Computed values

| Compound | Symmetry | Case | Method | Remark | Result |
|---|---|---|---|---|---|
| wurtzite aluminum nitride | No. 186 | Si substitutional on Al adjacent to interstitial N, charge -1, spin 1/2, about C1 symmetry, nucleus: Al with 5 N at 1.92 to 2.08 Å, 2.94 Å from the atom with the most spin | HSE06 hybrid DFT | this charge is never the stable one | aluminum-27 nuclear quadrupole coupling eQV_zz/h -2.21 MHz; EFG asymmetry (V_xx − V_yy)/V_zz 0.84; site spin magnetisation (Voronoi-cell integration) 0.011 electrons; net s-electron spin within the atom's projector augmented-wave sphere 0.003 electrons; p-orbital spin population in the atom's PAW sphere 0.003 electrons; integrated d spin density inside the atomic PAW sphere 0.001 electrons |
| sapphire (alumina) | - | Ca substitutional on Al adjacent to a F substitutional on O, charge +1, spin 1/2, about C1 symmetry, nucleus: Al with 6 O at 1.80 to 2.03 Å, 2.0 Å from the atom with the most spin | PBEsol on HSE06 geometries | - | aluminum-27 nuclear quadrupole coupling eQV_zz/h 4.92 MHz; site spin magnetisation (Voronoi-cell integration) -0.005 electrons |